DFT results

orthorhombic LuBiS3 [Pnma] by DFT-HSE06 → calculated band gap 2.7 eV
(0 0 1)-oriented ThCr2Si2-type SmIr2Si2 surface, alternate slab termination by DFT-r2SCAN → surface energy 1.7 J/m²
(0 0 1)-oriented orthorhombic NaMgSF surface [Pnma] by DFT-r2SCAN → surface energy 0.3 J/m²
(1 0 1)-oriented orthorhombic sodium peroxide surface [Cmce] by DFT-r2SCAN → surface energy 0.6 J/m²